First-principles data

- (101)-oriented orthorhombic Bi1 Na1 Tl1 surface (space group Pnma, no. 62): r2SCAN meta-GGA (remark: on (101), next to Bi) dissociative adsorption barrier of gas-phase H2 (r2SCAN) 1.25 eV, r2SCAN transition-state energy for H2 dissociation 1.25 eV, r2SCAN final-state (FS) energy of H2 split into neighbouring adsorbates 1.08 eV
- α-molybdenum trioxide (space group Pnma, no. 62): r2SCAN+D4 E_exf (no vdW term) 7.3 meV Å⁻²
- monoclinic Li1 Mg1 Se3 Tl1 (space group Cm, no. 8): r2SCAN+rVV10 magnetic moment per atom 0.00 μB per atom
- orthorhombic Ge1 Pt1 S1 (space group Pca21, no. 29), neutral platinum vacancy defect (VPt), Pt-rich: r2SCAN meta-GGA E_f 4.09 eV
- (10-2)-oriented monoclinic As3 Sb4 Te1 surface (space group Pm, no. 6): r2SCAN+rVV10 surface energy 0.35 J/m²
- monoclinic Cu8 O24 Sc1 Sr15 (space group C2, no. 5): r2SCAN+U E_form -2.40 eV atom⁻¹
- (110)-oriented tetragonal Ba1 Ge3 Pd1 surface (space group I4mm, no. 107): r2SCAN meta-GGA work function 3.56 eV
- W2C (space group P-31m): r2SCAN, with the LDA for the positron perfect-crystal positron annihilation lifetime 107 ps
- monoclinic Ga3 Pd1 Sm2 (space group Cm, no. 8): r2SCAN meta-GGA K0 85 GPa
- tetragonal Co1 Pt1 Ti1 (space group I4mm, no. 107): r2SCAN meta-GGA volumetric mass density 11.79 g/cc, E_hull (compound itself excluded from the hull) 83 meV/atom, cohesive energy 5.62 eV atom⁻¹, DOS at the Fermi level 0.52 per eV per atom
- antiperovskite Fe3NiN: r2SCAN meta-GGA G 58 GPa, Young's modulus 158 GPa
- rhombohedral I3 Li1 Mn1 (space group R-3, no. 148): r2SCAN+rVV10 volumetric mass density 4.78 g/cc, cohesive energy 2.89 eV atom⁻¹